First-principles data

| Formula | Space group | Case | Functional | Result |
|---|---|---|---|---|
| HfSnTe4 | - | sheet | PBEsol | work function Φ 5.20 eV |
| trigonal Sn7Si | P3m1 | - | LDA | volume 31.1 Å³ per atom |